Calculated properties

compound, space group, theory, remark, highest optical phonon frequency at Γ [cm⁻¹]
HfTaC2, "P4/mmm, #123", r²SCAN, without LO-TO splitting, 629
Sc6AlN7, R-3m, PET-OMAD-S (machine-learned potential), without LO-TO splitting, 673